DFT results

r2SCAN+U gives monoclinic VBiO$_3$ (P2$_1$/c) a ΔH$_f$ of -1.9 eV atom⁻¹.